Task: estimate the DFT (r2SCAN) result for GaIr2Mn(331) (Fm-3m).
Answer: WF 4.89 eV

Q: What does r2SCAN+U give for a neutral oxygen-site vacancy in Mn6NaO24P7 (P21/m)?
A: The total magnetic moment difference (cell with one vacancy minus perfect cell) is 0.00 μ_B.

Task: estimate the DFT (r2SCAN) result for body-centered tetragonal NbO2 (I41/a).
Answer: depth of the electron polaron state below the conduction band minimum 0.42 eV, E_ST (electron) 0.05 eV and electron self-trapping energy at a metal or metalloid site 0.05 eV

Q: What does r2SCANh give for MoO24Pb8Zr7 (Pm-3m)?
A: The formation energy is -2.53 eV atom⁻¹.